DFT results

compound	symmetry	system	theory	remark	result
GePtSiTi (100)	No. 31	d_slab = 5.4 Å	PBE	-	work function 4.51 eV
Se4SnV	No. 12	-	LDA	-	density of states within about 0.2 eV of the Fermi level 0.606 states/eV per atom; spin polarisation near the Fermi level 11.94 %; largest spin moment on one atom 0.385 μB
FeNi (110)	No. 129	d_slab = 5.3 Å	PBE	doubtful	spin polarisation near the Fermi level -65.94 %
C3In3Sc (11-20)	No. 187	d_slab = 5.7 Å	r2SCAN	-	surface energy 1.11 J/m2
GeMoSi (100)	No. 107	d_slab = 4.9 Å	PBEsol	-	work function 4.86 eV
2H-TaS2	P63/mmc	sheet, 2 layers	LDA	-	density of states within about 0.2 eV of the Fermi level 0.748 states/eV per atom
MoSeTe	R3m	sheet, 2 layers	PBE+D3(BJ)	-	theoretical band gap 0.71 eV
LaLuO3 (11-20)	No. 156	d_slab = 7.5 Å	PBE+D3	doubtful: it includes the strain energy of another functional's geometry	surface energy 1.27 J/m2